First-principles data

RhV$_3$Hf$_2$ (space group R$\bar{3}$m) by PBEsol+DMFT -> theoretical electronic band gap 0.00 eV
PtSn$_2$Se$_6$ (space group C2/m), -2% biaxial strain in the (001) plane by rev-vdW-DF2 -> DOS within ~0.2 eV of E$_F$ 0.056 states/eV per atom, E$_{strained}$ − E$_{unstrained}$ 4.611 meV/atom, avg. in-plane stress (+ = tension) -1.524 GPa